Calculated properties

MgCd2TeSe2 [No. 12]
functional: HSE06
theoretical band-gap energy: 0.0 eV

CrCo2 intermetallic [No. 194]
functional: HSE06
theoretical band-gap energy: 0.0 eV